DFT results

PBEsol predicts that SrF2 [P4/nmm] has a VRH shear modulus G of 24.37 GPa, a VRH Young's modulus of 65.10 GPa, a c11 of 109.4 GPa, a c12 of 19.09 GPa and a c13 of 53.35 GPa. Experiment gives SrF2 (Fm-3m) a Young's modulus of 89.1 GPa (300 K, Hill average of single-crystal elastic constants). Experiment gives SrF2 (cubic, Fm-3m) a shear modulus of 35 GPa (polycrystal, 293 K).